First-principles data

crystal; space group; case; functional; remark; result
antipolar orthorhombic (Pbca) Hf0.5Zr0.5O2 with Al on 12.5% of the cation sites, Ti on 6.25% of the cation sites and compensating vacancies on 3.12% of the O sites; -; stress-free, one quasi-random Hf13Zr13Al4Ti2O62 cell; r2SCAN+rVV10; -; "average effective coordination number of Ti 5.4; average length of bonds to Ti 1.967 angstrom; average effective coordination number of O 3.2; average length of bonds to O 2.082 angstrom"
gas-phase reaction Sr(acac)2 + H2O → Sr(OH)(acac) + Hacac; -; acac: acetylacetonato; ωB97M-V//PBE0-D3(BJ); not checked against measurements; "enthalpy change of the reaction at 298 K 124.3 kJ/mol; reaction Gibbs energy, Δ_rG, at T = 298 K and p = 1 bar 109 kJ/mol; reaction Gibbs energy, Δ_rG, at T = 500 K and p = 1 bar 97 kJ/mol; reaction Gibbs energy, Δ_rG, at T = 700 K and p = 1 bar 84 kJ/mol"
decomposition of the HCl adsorbate to Cl and H adatoms on mixed Al/Co-terminated CoAl(110); -; -; r2SCAN+rVV10//rev-vdW-DF2; "not checked against measurements; the slab's lower magnetic state isn't used"; reaction energy for separately adsorbed reactants and products -2.31 eV
(101)-oriented α-cristobalite SiO2 with 4.9 single surface silanol groups per square nanometer; -; "etch step (*O)3HfF + H2O(g) → (*O)2HfF(OH)···*OH (H2O adding across the Hf-O back bond; Hf in place of the reacting Si atom), supercell cross-section 1.63 nm²"; r2SCAN+rVV10; -; "change in zero-point energy from the adsorbed reactant to the transition state -0.13 eV; ΔZPE (separated reactants → TS) -0.02 eV; zero-point energy correction to the adsorption energy prior to reaction 0.11 eV; zero-point energy correction to the reaction energy relative to the separated reactants 0.08 eV"
titanium disilicide (TiSi2); Fddd; titanium vacancy, a < b < c; RPBE; the same calculation in r2SCAN missed its lab check on diffusion in compounds; effective energy of formation of the defect at 300 °C, stoichiometric crystal 2.31 eV
hydrogenated a-SiC containing 42 atom % H (Si40C44H60 supercell); -; reaction Si-CH3 + H2O → Si-OH + CH4 of one molecule with one Si-CH3 bond, site: one bond selected for low TS energy, length: 1.85 Å, attacked Si neighbours: 4 C, leaving C neighbours: 3 H + 1 Si, angles to the bond at C: 105°, 111°, 116°; r2SCAN+rVV10; "not checked against measurements; the glass is a bond-switching model"; energy of the pre-reaction complex relative to the gas-phase molecule and the bare glass -0.52 eV
polar orthorhombic (Pca21) HfO2 with Lu on 12.5% of the cation sites and Ta on 12.5% of the cation sites; -; stress-free, one quasi-random Hf24Lu4Ta4O64 cell, uniform polarization reversal with oxygen crossing the cation planes, through Pbcm; r2SCAN+rVV10; -; "V/N_cation at the transition state 32.54 Å³; calculated band gap E_g (at the transition state) 4.0 eV"
Heusler Pd2ZrAl; Fm-3m; r2SCAN structure; r2SCAN + Boltzmann transport with a constant mean free path; "this method missed its lab check; the lattice has imaginary phonons at 295 K in one or more functionals; the bands' parts of the mean Hall coefficient nearly cancel, so unequal scattering could change even its sign"; initial slope dρ_H/dB of the ordinary Hall resistivity at 295 K (negative if electron-like) 0.064 ×10⁻¹⁰ m³/C
beta-silicon nitride; P6_3/m; manganese replacing silicon, net spin moment: 2 μB for charge +1, 3 μB for charge 0; DFT (r2SCAN); such values missed their lab check; "effective vibrational energy ħΩ of the charge +1 state along the +1/0 configuration coordinate 59 meV; Franck–Condon energy E_FC in final charge state 0, from the ground-state geometry of initial charge state +1 0.75 eV; Huang–Rhys factor for lattice relaxation after the charge-state change +1 → 0, evaluated in charge state 0 10; effective vibrational energy ħΩ of the charge 0 state along the +1/0 configuration coordinate 62 meV; full width at half maximum of the emission band at 0 K for electron capture at charge +1 0.59 eV"
dissociative ionization of gaseous BiH by electron impact to form Bi⁺ + H + 2 e⁻; -; -; r2SCAN-D4//ωB97X-D3(BJ); "not checked against measurements; an atom's spin-orbit lowering may be too small"; thermodynamic threshold energy at 0 K 9.70 eV
the reaction Rh(CH2CHCH2)3* → Rh(CH2CHCH2)2(CH2CHCH)* + H* on Rh(111) precovered with 5.1 O per nm²; -; 1.57 nm² cell; harmonic transition-state theory on rev-vdW-DF2; "this method missed its lab check on clean surfaces' barriers; any barrier to entering the layer is left out; may be too fast, as any rise to the separated fragments isn't counted"; decadic logarithm of the reactive sticking coefficient at 300 °C in the absence of blocking by the layer -0.1
transfer of one hydrogen atom from adsorbed Mo(NH3)F5 to the Mo/N-terminated β-Mo2N(001) surface to leave adsorbed Mo(NH2)F5; -; -; r2SCAN+rVV10//rev-vdW-DF2; the same calculation in rev-vdW-DF2 missed its lab check; intrinsic activation energy of the surface step, from the adsorbed reactant 1.33 eV
SiClN(CH3)2* → SiN(CH3)2* + Cl* on the Si-terminated Mo5Si3(110) surface; -; -; r2SCAN+rVV10//rev-vdW-DF2; not checked against measurements; reaction energy for separately adsorbed reactants and products -0.58 eV
amorphous HfO2 with 6.7 OH/nm²; -; "reaction [C4H10O3Si]H* + HfCp(NMe2)3 → [C4H10O3Si]Hf(C5H5)(NMe2)2* + HNMe2 (HfCp(NMe2)3 = (cyclopentadienyl)tris(dimethylamido)hafnium) at a full inhibitor layer of butyltrihydroxysilane (bound by Si(nBu)(OH)3 + OH* → SiC4H11O3* + H2O; 4.2 per nm²), less one molecule per cell,, simulation cell cross-section 1.19 nm²"; ωB97M-V//r2SCAN+rVV10; "not checked against measurements; one patch of a glass that a learned potential made; the reference layer relaxed to a lower form"; ΔE_r for forming the adsorbed products from the non-interacting reactants -1.58 eV
gaseous Co(tBu-dad)2; -; tBu-dad: 1,4-di-tert-butyl-1,4-diazabutadiene; ωB97M-V//PBE0-D3(BJ); spin-contaminated; spin multiplicity 2S+1 of the electronic ground state 2
Ga-Zn-O in the amorphous phase (Ga:Zn at. ratio 1:1); -; "Ga atom (neighbours O at 1.83, 1.85, 1.85 and 1.86 Å; nearest metal Zn at 3.05 Å; 4.88 Å from the defect) at an O vacancy (charge +1; the missing O was bonded to 3 Ga; nearest metals Ga at 1.8 Å, Ga at 2.0 Å, Ga at 2.1 Å, Zn at 3.3 Å and Zn at 3.6 Å)"; HSE06 on r2SCAN geometries; "not checked against measurements; a learned potential made the glass; this method's Ga and In couplings were 30 to 70% too small in two measured radicals; the isotropic part lacks core polarization; this form is never the stable one in HSE06"; "⁶⁹Ga isotropic hyperfine coupling constant 48.8 MHz; ⁶⁹Ga principal hyperfine coupling (smallest in magnitude) 45.5 MHz; principal ⁶⁹Ga hyperfine coupling constant of intermediate magnitude 46.1 MHz; ⁶⁹Ga hyperfine tensor eigenvalue of greatest magnitude 54.6 MHz"